Formula  Case  Theory  Remark  Result
interstitial H near the a-SiO₂/a-InGaZnO₄ interface (model 2)  0.8 Å into the amorphous InGaZnO4 from interface 2, bonded to 1 O at charge +1, bonded to 1 Ga + 1 In at charge -1  HSE06 hybrid DFT  one site in one model; its depth differs with its charge  net spin moment of the cell at charge -1 0.00 μ_B; nearest-neighbour distance of the H atom (H–In), q = -1 1.805 Å; intrinsic atomic orbital charge, H atom, q = -1 -0.23 e
regular Sn-Al bond with added H near the interface of amorphous Al2O3 on SnO(001)  0.7 Å into the SnO from interface 1  HSE06+D3(BJ)  one site in one model; the passivant doesn't stay bonded at the defect; the defect moves or rebonds away from this site  net spin moment of the cell at charge +1 0.00 μ_B; nearest-neighbour distance of the H atom (H–O), q = +1 0.977 Å; intrinsic atomic orbital charge, H atom, q = +1 0.39 e
a Si dangling bond (backed by two O and one Si) near the interface of SiO2 on Si(111)  1.4 Å into the amorphous SiO2 from interface 1  HSE06 hybrid DFT  one site in one model  net spin moment of the cell at charge -1 0.00 μ_B; nearest-neighbour distance of the Si atom (Si–O), q = -1 1.708 Å; intrinsic atomic orbital charge, Si atom, q = -1 0.69 e; maximum on-site spin moment from Hirshfeld partitioning, on Si, charge state -1 -0.12 μ_B
interstitial H near the SiO₂/4H-SiC interfaces on both polar faces  0.3 Å into the amorphous SiO2 from interface 2, the C face, (000-1), of 4H-SiC against SiO2, bonded to 1 C + 1 Si at charge +1, bonded to 1 Si at charge -1  HSE06 hybrid DFT  one site in one model  net spin moment of the cell at charge +1 0.00 μ_B; nearest-neighbour distance of the H atom (H–C), q = +1 1.118 Å; intrinsic atomic orbital charge, H atom, q = +1 0.23 e
a vacancy of S beside a vacancy of S in the same plane in free-standing monolayer GeS (puckered)  -  HSE06 hybrid DFT  the same atoms are lower as another defect; such sites, shapes and spins missed their lab check  total magnetic moment (spin only) in charge state +2 0.0 μ_B; total magnetic moment (spin only) in charge state +1 1 μ_B; total magnetic moment (spin only) in charge state 0 0.0 μ_B; total magnetic moment (spin only) in charge state -1 1 μ_B
single Ru interstitial in silicon-rich amorphous SiN:H with 13% H content  charge 0, mean over cells  r2SCAN meta-GGA  the glass is a bond-switching model  total magnetic moment in the initial state of migration 0 μ_B; first-neighbor distance of Ru at the starting point of the migration path 1.64 Å; network deformation energy of the glass in the initial configuration of the diffusion hop 4.41 eV
free-standing monolayer 1H-MoS2 with O in place of one S of the upper face  in a periodic sheet of 81 atoms  r²SCAN+rVV10  -  total spin moment Ms 0.00 μ_B; radius of the widest straight channel through the sheet (to the nuclei) 1.78 Å; largest displacement of an atom as the defect relaxes 0.17 Å
oxygen vacancy with incorporated nitrogen near the interface between amorphous Al₂O₃ and the amorphous In₃GaZn₂O₈ beneath it  0.4 Å into the amorphous Al2O3 from interface 1  HSE06 hybrid DFT  one site in one model  net spin moment of the cell at charge +2 1 μ_B; nearest-neighbour distance of the N atom (N–O), q = +2 1.386 Å; intrinsic atomic orbital charge, N atom, q = +2 -0.33 e; maximum on-site spin moment from Hirshfeld partitioning, on N, charge state +2 0.65 μ_B
V_N defect in the interface region of SiO₂ on GaN(11̄00)  1.8 Å into the GaN from interface 2, at a site bonded to 4 Ga  HSE06 hybrid DFT  one site in one model  net spin moment of the cell at charge -2 1 μ_B; minimum gallium–gallium separation across the vacancy in the -2 charge state 2.40 Å; maximum on-site spin moment from Hirshfeld partitioning, on Ga, charge state -2 0.20 μ_B
an O vacancy with added 2 F near the interface of amorphous HfO2 on amorphous InGa3Zn2O8  1.0 Å into the amorphous HfO2 from interface 1  HSE06 hybrid DFT  one site in one model  net spin moment of the cell at charge +2 0.00 μ_B
interstitial O near the interface of HfO2 on Si(001)  3.5 Å into the Si from interface 1, the upper (001) face of Si against HfO2, bonded to 2 Si at charge 0  HSE06 hybrid DFT  one site in one model  net spin moment of the cell at charge 0 0.00 μ_B; nearest-neighbour distance of the O atom (O–Si), q = 0 1.621 Å; intrinsic atomic orbital charge, O atom, q = 0 -0.92 e
an O vacancy with added S near the interface of amorphous Al2O3 on amorphous InGaZnO4  0.6 Å into the amorphous Al2O3 from interface 1  HSE06 hybrid DFT  one site in one model; the passivant doesn't stay bonded at the defect  net spin moment of the cell at charge +3 1 μ_B; nearest-neighbour distance of the S atom (S–O), q = +3 1.617 Å; intrinsic atomic orbital charge, S atom, q = +3 0.53 e; maximum on-site spin moment from Hirshfeld partitioning, on S, charge state +3 0.62 μ_B